DFT results

PET-OMAD-S (machine-learned potential) gives Ba1 P1 Pt1 (space group No. 198) (uniaxial strain ∥ [111]: +1.5%) a volume of 23.1 Å3/atom. r²SCAN gives Ba1 Ca1 O6 Zr2 (space group No. 123) (relaxed from P4/mmm polymorph 1) a computed band gap Eg of 3.88 eV. r²SCAN predicts that Li2CdSb (space group Fm-3m) has a ΔEf of -0.44 eV/atom. GGA-PBE predicts that AgAlTe2 (space group P-3m1) (remark: without LO-TO splitting) has a maximum zone-center phonon frequency (no LO-TO splitting) of 263 cm^-1.